Crystal	Symmetry	Theory	Result
Ag1 F2 Na1	P63/mmc, #194	HLE16	relative permittivity εr (electronic contribution, averaged over directions) 2.062; orientationally averaged refractive index in the long-wavelength limit 1.436; refractive index difference ne − no -0.020
Nb4 W1	I4/m, #87	MACE-MPA-0 (machine-learned potential)	volume per atom 17.8 A^3/atom